Simulation summary

## thermal ALD of Rh on Rh(100) using Rh(acac)(CO)₂ and H₂, doses: 10 Pa for 2 s then 100 Pa for 10 s, with 5 s purges, acac: acetylacetonate
a mean-field microkinetic model on rev-vdW-DF2 (worse than guessing on published processes) results
remark: this model missed its lab check; the model has no sink for the precursor's carbon, so any that stays limits growth; saturation is unsure, as dense layers rebuild the surface; self-limited growth
net Rh loading per cycle at T = 200 °C: 1.6 atoms/nm²
net Rh loading per cycle at T = 300 °C: 2.0 atoms/nm²
net Rh loading per cycle at T = 400 °C: 1.8 atoms/nm²